Relaxed structures from a DFT study of a neutral S atom on Si's site in clean Si(001)-2×1, with its top layer of Ge

They can include metastable forms and reference structures, such as a clean host or a free molecule. Learned potentials proposed many of the starting structures, and made any amorphous part.

A slab (Ge16H32SSi207), relaxed in r2SCAN+rVV10 with the first 64 atoms held:
256
Lattice="15.3748 0 0 0 15.3748 0 0 0 32.5" pbc="T T F"
H 1.133 1.922 6
H 2.711 1.922 6
H 4.977 1.922 6
H 6.554 1.922 6
H 8.82 1.922 6
H 10.398 1.922 6
H 12.664 1.922 6
H 14.242 1.922 6
H 1.133 5.766 6
H 2.711 5.766 6
H 4.977 5.766 6
H 6.554 5.766 6
H 8.82 5.766 6
H 10.398 5.766 6
H 12.664 5.766 6
H 14.242 5.766 6
H 1.133 9.609 6
H 2.711 9.609 6
H 4.977 9.609 6
H 6.554 9.609 6
H 8.82 9.609 6
H 10.398 9.609 6
H 12.664 9.609 6
H 14.242 9.609 6
H 1.133 13.453 6
H 2.711 13.453 6
H 4.977 13.453 6
H 6.554 13.453 6
H 8.82 13.453 6
H 10.398 13.453 6
H 12.664 13.453 6
H 14.242 13.453 6
Si 0 1.922 6.968
Si 3.844 1.922 6.968
Si 7.687 1.922 6.968
Si 11.531 1.922 6.968
Si 0 5.766 6.968
Si 3.844 5.766 6.968
Si 7.687 5.766 6.968
Si 11.531 5.766 6.968
Si 0 9.609 6.968
Si 3.844 9.609 6.968
Si 7.687 9.609 6.968
Si 11.531 9.609 6.968
Si 0 13.453 6.968
Si 3.844 13.453 6.968
Si 7.687 13.453 6.968
Si 11.531 13.453 6.968
Si 0 0 8.327
Si 3.844 0 8.327
Si 7.687 0 8.327
Si 11.531 0 8.327
Si 0 3.844 8.327
Si 3.844 3.844 8.327
Si 7.687 3.844 8.327
Si 11.531 3.844 8.327
Si 0 7.687 8.327
Si 3.844 7.687 8.327
Si 7.687 7.687 8.327
Si 11.531 7.687 8.327
Si 0 11.531 8.327
Si 3.844 11.531 8.327
Si 7.687 11.531 8.327
Si 11.531 11.531 8.327
Si 1.922 0 9.681
Si 5.767 0 9.688
Si 9.609 0 9.682
Si 13.453 0 9.687
Si 1.922 3.841 9.68
Si 5.77 3.841 9.689
Si 9.604 3.844 9.688
Si 13.454 3.841 9.687
Si 1.922 7.687 9.682
Si 5.764 7.688 9.68
Si 9.609 7.687 9.678
Si 13.453 7.687 9.688
Si 1.922 11.534 9.68
Si 5.769 11.536 9.687
Si 9.604 11.53 9.689
Si 13.453 11.532 9.687
Si 1.924 1.921 11.037
Si 9.615 1.922 11.041
Si 13.457 1.921 11.048
Si 1.915 5.763 11.033
Si 5.746 5.774 11.044
Si 9.621 5.779 11.044
Si 13.457 5.764 11.045
Si 1.915 9.611 11.033
Si 5.743 9.603 11.04
Si 9.62 9.595 11.044
Si 13.457 9.609 11.046
Si 1.924 13.454 11.038
Si 9.615 13.452 11.041
Si 13.457 13.453 11.048
Si 5.768 1.923 11.052
Si 5.768 13.453 11.052
Si 0.01 1.92 12.402
Si 3.839 1.919 12.401
Si 7.699 1.928 12.399
Si 11.532 1.919 12.403
Si 7.681 5.695 12.356
Si 0.007 5.763 12.403
Si 3.827 5.756 12.399
Si 11.535 5.76 12.405
Si 0.006 9.611 12.403
Si 3.827 9.619 12.398
Si 11.534 9.614 12.405
Si 7.676 9.684 12.35
Si 7.698 13.449 12.399
Si 0.01 13.454 12.402
Si 3.839 13.456 12.402
Si 11.531 13.455 12.403
Si 3.84 7.688 13.734
S 7.688 7.687 13.743
Si 11.542 7.687 13.748
Si 0.018 0 13.762
Si 3.842 0 13.764
Si 7.707 0 13.766
Si 11.532 0 13.764
Si 0.012 3.841 13.76
Si 3.832 3.838 13.762
Si 7.7 3.84 13.786
Si 11.528 3.839 13.764
Si 0.023 7.687 13.757
Si 0.012 11.532 13.76
Si 3.833 11.536 13.762
Si 7.699 11.535 13.785
Si 11.528 11.535 13.764
Si 1.931 0 15.142
Si 5.775 0 15.1
Si 9.622 -0.001 15.142
Si 13.464 0 15.103
Si 1.922 3.84 15.142
Si 5.761 3.831 15.103
Si 9.619 3.834 15.147
Si 13.459 3.84 15.103
Si 1.94 7.686 15.143
Si 5.717 7.688 15.13
Si 13.466 7.688 15.106
Si 1.922 11.533 15.142
Si 5.762 11.542 15.104
Si 9.619 11.538 15.146
Si 13.459 11.533 15.103
Si 9.736 7.682 15.234
Si 5.798 5.752 16.445
Si 5.797 9.623 16.447
Si 1.93 1.92 16.511
Si 5.774 1.914 16.459
Si 9.619 1.914 16.517
Si 13.462 1.92 16.455
Si 9.616 5.741 16.525
Si 1.935 5.764 16.504
Si 13.464 5.764 16.45
Si 1.934 9.61 16.505
Si 9.614 9.628 16.522
Si 13.463 9.611 16.45
Si 1.93 13.454 16.509
Si 5.774 13.459 16.459
Si 9.619 13.457 16.515
Si 13.461 13.454 16.455
Si 3.881 1.921 17.842
Si 7.668 1.918 17.844
Si 11.572 1.921 17.844
Si 15.355 1.92 17.841
Si 3.891 5.774 17.827
Si 11.579 5.764 17.844
Si 15.358 5.767 17.838
Si 3.889 9.602 17.829
Si 11.576 9.609 17.843
Si 15.357 9.606 17.837
Si 3.88 13.454 17.84
Si 7.668 13.455 17.843
Si 11.571 13.453 17.843
Si 15.355 13.453 17.84
Si 7.672 5.763 17.853
Si 7.671 9.609 17.852
Si 3.882 -0.001 19.2
Si 7.636 -0.001 19.207
Si 11.569 -0.001 19.201
Si 15.323 -0.001 19.203
Si 3.926 3.847 19.194
Si 7.674 3.838 19.203
Si 11.609 3.84 19.207
Si 15.36 3.844 19.195
Si 3.889 7.687 19.193
Si 7.638 7.686 19.209
Si 11.568 7.687 19.198
Si 15.324 7.687 19.199
Si 3.925 11.529 19.195
Si 7.672 11.535 19.202
Si 11.606 11.533 19.205
Si 15.359 11.529 19.194
Si 1.914 -0.001 20.467
Si 9.603 0 20.471
Si 1.957 3.848 20.459
Si 9.643 3.843 20.471
Si 1.918 7.687 20.461
Si 9.604 7.687 20.473
Si 1.955 11.526 20.46
Si 9.641 11.531 20.47
Si 5.751 -0.001 20.65
Si 5.803 3.843 20.65
Si 13.44 7.686 20.646
Si 5.802 11.531 20.649
Si 13.493 11.529 20.649
Si 13.44 15.373 20.649
Si 13.495 3.843 20.65
Si 5.753 7.687 20.651
Si 1.94 1.925 21.8
Si 9.625 1.921 21.807
Si 1.937 5.766 21.799
Si 9.623 5.764 21.807
Si 1.938 9.607 21.8
Si 9.622 9.611 21.808
Si 1.937 13.448 21.798
Si 9.623 13.453 21.806
Si 5.779 1.921 22.04
Si 13.468 1.921 22.039
Si 5.78 5.764 22.04
Si 13.466 5.765 22.038
Si 5.78 9.61 22.039
Si 13.466 9.608 22.038
Si 5.779 13.452 22.039
Si 13.467 13.45 22.039
Si 0.097 1.79 23.297
Si 7.782 1.793 23.3
Si 11.467 2.049 23.3
Si 3.778 2.053 23.299
Si 3.777 5.639 23.297
Si 11.466 5.637 23.301
Si 0.096 5.891 23.295
Si 7.781 5.893 23.303
Si 0.095 9.476 23.296
Si 7.78 9.481 23.302
Si 3.778 9.74 23.298
Si 11.465 9.737 23.3
Si 3.776 13.326 23.296
Si 11.465 13.323 23.3
Si 0.096 13.578 23.295
Si 7.781 13.581 23.3
Ge 2.924 0.002 24.111
Ge 10.613 -0.001 24.112
Ge 0.95 3.84 24.107
Ge 8.637 3.843 24.112
Ge 2.922 7.69 24.11
Ge 10.611 7.687 24.113
Ge 0.953 11.527 24.104
Ge 8.636 11.53 24.113
Ge 8.238 -0.001 24.907
Ge 3.324 3.847 24.906
Ge 11.012 3.843 24.908
Ge 0.548 7.683 24.905
Ge 8.235 7.686 24.909
Ge 3.325 11.533 24.906
Ge 11.011 11.53 24.909
Ge 0.553 15.371 24.902

A slab (Ge16H32SSi207), relaxed in r2SCAN+rVV10 with the first 64 atoms held:
256
Lattice="15.3748 0 0 0 15.3748 0 0 0 32.5" pbc="T T F"
H 1.133 1.922 6
H 2.711 1.922 6
H 4.977 1.922 6
H 6.554 1.922 6
H 8.82 1.922 6
H 10.398 1.922 6
H 12.664 1.922 6
H 14.242 1.922 6
H 1.133 5.766 6
H 2.711 5.766 6
H 4.977 5.766 6
H 6.554 5.766 6
H 8.82 5.766 6
H 10.398 5.766 6
H 12.664 5.766 6
H 14.242 5.766 6
H 1.133 9.609 6
H 2.711 9.609 6
H 4.977 9.609 6
H 6.554 9.609 6
H 8.82 9.609 6
H 10.398 9.609 6
H 12.664 9.609 6
H 14.242 9.609 6
H 1.133 13.453 6
H 2.711 13.453 6
H 4.977 13.453 6
H 6.554 13.453 6
H 8.82 13.453 6
H 10.398 13.453 6
H 12.664 13.453 6
H 14.242 13.453 6
Si 0 1.922 6.968
Si 3.844 1.922 6.968
Si 7.687 1.922 6.968
Si 11.531 1.922 6.968
Si 0 5.766 6.968
Si 3.844 5.766 6.968
Si 7.687 5.766 6.968
Si 11.531 5.766 6.968
Si 0 9.609 6.968
Si 3.844 9.609 6.968
Si 7.687 9.609 6.968
Si 11.531 9.609 6.968
Si 0 13.453 6.968
Si 3.844 13.453 6.968
Si 7.687 13.453 6.968
Si 11.531 13.453 6.968
Si 0 0 8.327
Si 3.844 0 8.327
Si 7.687 0 8.327
Si 11.531 0 8.327
Si 0 3.844 8.327
Si 3.844 3.844 8.327
Si 7.687 3.844 8.327
Si 11.531 3.844 8.327
Si 0 7.687 8.327
Si 3.844 7.687 8.327
Si 7.687 7.687 8.327
Si 11.531 7.687 8.327
Si 0 11.531 8.327
Si 3.844 11.531 8.327
Si 7.687 11.531 8.327
Si 11.531 11.531 8.327
Si 1.921 0 9.681
Si 5.766 0 9.687
Si 9.61 0 9.681
Si 13.453 0 9.687
Si 1.921 3.844 9.681
Si 5.765 3.844 9.687
Si 9.609 3.844 9.681
Si 13.453 3.844 9.687
Si 1.922 7.687 9.681
Si 5.766 7.687 9.687
Si 9.61 7.687 9.682
Si 13.453 7.687 9.687
Si 1.921 11.532 9.682
Si 5.765 11.531 9.687
Si 9.609 11.531 9.682
Si 13.453 11.531 9.687
Si 1.921 1.922 11.036
Si 5.766 1.922 11.047
Si 9.61 1.922 11.037
Si 13.454 1.922 11.047
Si 1.921 5.765 11.038
Si 5.765 5.765 11.048
Si 9.61 5.765 11.038
Si 13.454 5.765 11.048
Si 1.921 9.609 11.037
Si 5.765 9.609 11.048
Si 9.61 9.609 11.037
Si 13.453 9.609 11.047
Si 1.919 13.453 11.039
Si 5.765 13.453 11.049
Si 9.611 13.453 11.038
Si 13.454 13.453 11.048
Si 0.006 1.921 12.402
Si 3.836 1.922 12.399
Si 7.694 1.92 12.4
Si 11.527 1.922 12.401
Si 0.006 5.765 12.403
Si 3.836 5.765 12.401
Si 7.694 5.765 12.401
Si 11.526 5.765 12.401
Si 0.005 9.609 12.402
Si 3.836 9.61 12.4
Si 7.694 9.609 12.4
Si 11.526 9.61 12.401
Si 0.004 13.453 12.406
Si 3.835 13.454 12.4
Si 7.694 13.453 12.401
Si 11.528 13.454 12.402
Si 0.006 0.002 13.764
Si 3.83 0.001 13.759
Si 7.696 0 13.761
Si 11.522 0.001 13.761
Si 0.012 3.842 13.762
Si 3.835 3.842 13.759
Si 7.702 3.842 13.758
Si 11.527 3.843 13.76
Si 0.006 7.688 13.762
Si 3.829 7.688 13.759
Si 7.694 7.687 13.759
Si 11.52 7.688 13.76
Si 0.009 11.529 13.763
Si 3.832 11.532 13.758
Si 7.701 11.531 13.759
Si 11.528 11.532 13.76
Si 1.919 0.001 15.142
Si 5.761 -0.001 15.097
Si 13.45 0.004 15.106
Si 1.925 3.842 15.141
Si 5.769 3.84 15.093
Si 9.615 3.841 15.137
Si 13.458 3.842 15.104
Si 1.918 7.688 15.141
Si 5.76 7.689 15.096
Si 9.607 7.689 15.137
Si 13.449 7.688 15.102
Si 1.922 11.531 15.14
Si 5.766 11.534 15.092
Si 9.616 11.533 15.137
Si 13.455 11.529 15.108
Si 9.61 15.373 15.138
Si 5.767 1.921 16.447
Si 5.764 5.763 16.44
Si 5.761 9.615 16.442
Si 5.764 13.452 16.446
Si 1.921 1.922 16.512
Si 9.617 1.919 16.505
Si 13.453 1.925 16.463
Si 1.92 5.765 16.507
Si 9.613 5.764 16.501
Si 13.455 5.766 16.452
Si 1.917 9.609 16.509
Si 9.612 9.612 16.502
Si 13.448 9.604 16.461
Si 1.921 13.453 16.507
Si 9.614 13.453 16.507
Si 13.454 13.455 16.454
Si 3.877 1.916 17.838
Si 7.665 1.91 17.827
Si 3.875 5.764 17.831
Si 7.657 5.762 17.823
Si 11.561 5.764 17.837
Si 15.346 5.765 17.842
Si 3.872 9.617 17.834
Si 7.656 9.625 17.821
Si 15.343 9.608 17.846
Si 3.872 13.45 17.834
Si 7.658 13.449 17.829
Si 11.563 13.457 17.842
Si 15.347 13.457 17.841
Si 11.559 1.921 17.852
Si 15.347 1.925 17.85
Si 11.552 9.606 17.85
Si 15.343 0.001 19.208
Si 3.87 3.845 19.192
Si 7.638 3.836 19.176
Si 15.312 3.85 19.21
Si 11.56 3.852 19.206
Si 3.901 7.689 19.183
Si 7.656 7.696 19.159
Si 11.584 7.675 19.208
Si 15.343 7.683 19.206
Si 3.877 11.533 19.202
Si 7.627 11.535 19.196
Si 11.556 11.536 19.199
Si 15.312 11.535 19.198
Si 3.91 15.368 19.196
Si 7.665 15.365 19.189
Si 11.592 15.373 19.212
Si 1.948 0.002 20.463
Si 1.908 3.849 20.471
Si 9.581 3.824 20.471
Si 1.949 7.692 20.463
Si 9.599 7.707 20.456
Si 1.901 11.535 20.462
Si 9.589 11.532 20.466
Si 9.623 15.37 20.472
Si 5.762 3.8 20.62
Si 5.796 7.735 20.612
Si 5.75 11.528 20.65
Si 13.43 11.538 20.643
Si 5.796 15.359 20.635
Si 13.474 0.005 20.664
Si 13.428 3.843 20.66
Si 13.466 7.682 20.655
Si 1.929 1.923 21.807
Si 9.636 1.911 21.814
Si 1.965 5.775 21.809
Si 9.621 5.77 21.764
Si 1.93 9.614 21.804
Si 9.568 9.614 21.798
Si 9.603 13.449 21.816
Si 1.924 13.456 21.806
Si 5.76 5.77 21.925
Si 5.782 1.893 22.034
Si 13.466 9.613 22.027
Si 5.78 13.449 22.046
Si 13.447 13.451 22.049
Si 13.441 1.928 22.061
Si 13.436 5.766 22.052
Si 5.803 9.621 22.057
S 7.767 5.772 23.077
Si 3.783 1.778 23.297
Si 11.434 1.84 23.316
Si 7.782 2.034 23.287
Si 0.084 2.054 23.306
Si 0.095 5.64 23.308
Si 11.396 5.781 23.323
Si 3.829 5.894 23.33
Si 3.786 9.481 23.292
Si 7.803 9.586 23.318
Si 11.445 9.569 23.252
Si 0.086 9.738 23.307
Si 0.078 13.324 23.307
Si 7.77 13.308 23.336
Si 3.773 13.578 23.301
Si 11.448 13.59 23.32
Ge 0.941 0 24.116
Ge 2.946 3.833 24.109
Ge 0.957 7.689 24.118
Ge 2.918 11.526 24.112
Ge 10.537 11.565 24.129
Ge 8.668 15.369 24.133
Ge 10.687 3.811 24.443
Ge 10.63 7.706 24.515
Ge 8.161 3.942 24.824
Ge 8.074 7.64 24.813
Ge 11.039 0.023 24.904
Ge 0.565 3.846 24.915
Ge 3.348 7.703 24.923
Ge 0.538 11.531 24.916
Ge 8.173 11.459 24.905
Ge 3.323 15.368 24.916

A slab (Ge16H32SSi207), relaxed in r2SCAN+rVV10 with the first 64 atoms held:
256
Lattice="15.3748 0 0 0 15.3748 0 0 0 32.5" pbc="T T F"
H 1.133 1.922 6
H 2.711 1.922 6
H 4.977 1.922 6
H 6.554 1.922 6
H 8.82 1.922 6
H 10.398 1.922 6
H 12.664 1.922 6
H 14.242 1.922 6
H 1.133 5.766 6
H 2.711 5.766 6
H 4.977 5.766 6
H 6.554 5.766 6
H 8.82 5.766 6
H 10.398 5.766 6
H 12.664 5.766 6
H 14.242 5.766 6
H 1.133 9.609 6
H 2.711 9.609 6
H 4.977 9.609 6
H 6.554 9.609 6
H 8.82 9.609 6
H 10.398 9.609 6
H 12.664 9.609 6
H 14.242 9.609 6
H 1.133 13.453 6
H 2.711 13.453 6
H 4.977 13.453 6
H 6.554 13.453 6
H 8.82 13.453 6
H 10.398 13.453 6
H 12.664 13.453 6
H 14.242 13.453 6
Si 0 1.922 6.968
Si 3.844 1.922 6.968
Si 7.687 1.922 6.968
Si 11.531 1.922 6.968
Si 0 5.766 6.968
Si 3.844 5.766 6.968
Si 7.687 5.766 6.968
Si 11.531 5.766 6.968
Si 0 9.609 6.968
Si 3.844 9.609 6.968
Si 7.687 9.609 6.968
Si 11.531 9.609 6.968
Si 0 13.453 6.968
Si 3.844 13.453 6.968
Si 7.687 13.453 6.968
Si 11.531 13.453 6.968
Si 0 0 8.327
Si 3.844 0 8.327
Si 7.687 0 8.327
Si 11.531 0 8.327
Si 0 3.844 8.327
Si 3.844 3.844 8.327
Si 7.687 3.844 8.327
Si 11.531 3.844 8.327
Si 0 7.687 8.327
Si 3.844 7.687 8.327
Si 7.687 7.687 8.327
Si 11.531 7.687 8.327
Si 0 11.531 8.327
Si 3.844 11.531 8.327
Si 7.687 11.531 8.327
Si 11.531 11.531 8.327
Si 1.921 0 9.681
Si 5.766 0 9.687
Si 9.61 0 9.681
Si 13.453 0 9.691
Si 1.922 3.844 9.681
Si 5.765 3.843 9.686
Si 9.609 3.844 9.681
Si 13.453 3.844 9.688
Si 1.922 7.687 9.681
Si 5.766 7.687 9.686
Si 9.61 7.687 9.681
Si 13.453 7.687 9.688
Si 1.922 11.531 9.681
Si 5.765 11.532 9.686
Si 9.609 11.531 9.681
Si 13.453 11.531 9.688
Si 1.92 1.923 11.037
Si 5.765 1.922 11.048
Si 9.611 1.922 11.037
Si 1.92 5.766 11.036
Si 5.765 5.765 11.047
Si 9.611 5.766 11.036
Si 13.453 5.766 11.049
Si 1.92 9.609 11.036
Si 5.765 9.609 11.046
Si 9.611 9.609 11.036
Si 13.453 9.609 11.049
Si 1.92 13.452 11.036
Si 5.765 13.453 11.048
Si 9.611 13.453 11.037
Si 13.453 1.925 11.052
Si 13.453 13.45 11.052
Si 0.008 1.925 12.405
Si 3.836 1.921 12.399
Si 7.695 1.921 12.399
Si 11.524 1.925 12.405
Si 0.007 5.766 12.403
Si 3.836 5.764 12.398
Si 7.694 5.764 12.398
Si 11.524 5.766 12.403
Si 0.007 9.609 12.402
Si 3.836 9.611 12.398
Si 7.694 9.61 12.398
Si 11.525 9.609 12.403
Si 0.008 13.45 12.405
Si 3.836 13.454 12.399
Si 7.695 13.454 12.399
Si 11.524 13.451 12.405
Si 0.007 0 13.759
Si 3.83 0 13.758
Si 7.697 0 13.758
Si 11.522 0.001 13.761
Si 0.013 3.848 13.767
Si 3.833 3.843 13.758
Si 7.702 3.843 13.757
Si 11.523 3.848 13.766
Si 0.005 7.687 13.762
Si 3.828 7.688 13.755
Si 7.697 7.687 13.755
Si 11.52 7.688 13.763
Si 0.013 11.526 13.766
Si 3.833 11.532 13.757
Si 7.702 11.531 13.757
Si 11.523 11.527 13.766
Si 1.918 0 15.137
Si 5.762 0 15.093
Si 9.608 0 15.136
Si 13.453 0 15.099
Si 1.929 3.845 15.147
Si 5.768 3.834 15.089
Si 9.608 3.846 15.147
Si 13.456 3.845 15.104
Si 1.919 7.687 15.14
Si 5.761 7.688 15.087
Si 9.604 7.687 15.14
Si 13.45 7.687 15.104
Si 1.929 11.53 15.147
Si 5.768 11.542 15.088
Si 9.608 11.529 15.146
Si 13.456 11.53 15.104
Si 5.766 1.919 16.447
Si 5.764 5.761 16.428
Si 5.764 9.614 16.428
Si 5.766 13.457 16.446
Si 1.918 1.92 16.508
Si 9.615 1.92 16.506
Si 13.457 1.921 16.451
Si 1.916 5.775 16.517
Si 9.611 5.775 16.517
Si 13.451 5.767 16.455
Si 1.915 9.601 16.516
Si 9.612 9.6 16.516
Si 13.451 9.608 16.455
Si 1.918 13.456 16.508
Si 9.615 13.455 16.506
Si 13.456 13.454 16.45
Si 3.872 1.914 17.83
Si 7.661 1.917 17.828
Si 11.566 1.918 17.838
Si 15.345 1.92 17.844
Si 3.892 5.739 17.834
Si 7.635 5.739 17.835
Si 11.56 5.765 17.848
Si 15.341 5.76 17.849
Si 3.891 9.636 17.832
Si 7.636 9.636 17.832
Si 11.56 9.609 17.848
Si 15.341 9.614 17.848
Si 3.872 13.462 17.829
Si 7.661 13.458 17.827
Si 11.566 13.456 17.837
Si 15.344 13.454 17.843
Si 7.691 7.689 19.146
Si 3.899 0 19.199
Si 7.668 0 19.19
Si 11.603 -0.001 19.2
Si 15.344 -0.001 19.204
Si 3.863 3.828 19.198
Si 7.641 3.828 19.201
Si 11.566 3.837 19.196
Si 15.313 3.838 19.21
Si 3.856 7.689 19.15
Si 11.575 7.687 19.205
Si 15.34 7.687 19.194
Si 3.862 11.549 19.196
Si 7.641 11.547 19.199
Si 11.566 11.538 19.195
Si 15.311 11.537 19.207
Si 1.938 0 20.472
Si 9.636 0 20.458
Si 1.903 3.838 20.477
Si 9.604 3.845 20.468
Si 1.932 7.686 20.495
Si 9.609 7.686 20.505
Si 1.902 11.539 20.474
Si 9.603 11.529 20.466
Si 5.792 0 20.625
Si 5.745 3.831 20.62
S 5.77 7.69 20.577
Si 5.744 11.542 20.617
Si 13.477 0 20.66
Si 13.429 3.843 20.655
Si 13.466 7.688 20.664
Si 13.429 11.532 20.653
Si 1.934 1.918 21.813
Si 9.618 1.919 21.799
Si 1.911 5.757 21.811
Si 9.585 5.753 21.815
Si 1.907 9.619 21.805
Si 9.584 9.621 21.813
Si 1.931 13.457 21.815
Si 9.617 13.455 21.798
Si 5.774 1.913 22.036
Si 13.432 5.761 22.049
Si 13.431 9.614 22.048
Si 5.772 13.46 22.033
Si 13.451 1.923 22.051
Si 5.766 5.668 22.111
Si 5.766 9.7 22.1
Si 13.452 13.451 22.052
Si 3.779 1.789 23.297
Si 11.446 1.8 23.316
Si 0.09 2.046 23.302
Si 7.77 2.049 23.288
Si 0.071 5.64 23.299
Si 7.785 5.727 23.303
Si 3.746 5.931 23.291
Si 11.425 5.905 23.311
Si 3.745 9.449 23.283
Si 11.425 9.468 23.309
Si 7.783 9.647 23.299
Si 0.071 9.729 23.297
Si 0.088 13.321 23.308
Si 7.769 13.327 23.285
Si 3.78 13.592 23.298
Si 11.445 13.573 23.314
Ge 8.63 0 24.107
Ge 2.958 3.849 24.104
Ge 10.556 3.854 24.105
Ge 0.926 7.684 24.118
Ge 2.953 11.532 24.095
Ge 10.552 11.52 24.101
Ge 0.947 15.371 24.106
Ge 8.425 7.688 24.495
Ge 3.32 0.003 24.912
Ge 11.001 -0.001 24.915
Ge 0.583 3.85 24.89
Ge 8.16 3.86 24.874
Ge 3.303 7.693 24.932
Ge 10.953 7.687 24.929
Ge 0.58 11.516 24.893
Ge 8.156 11.515 24.871
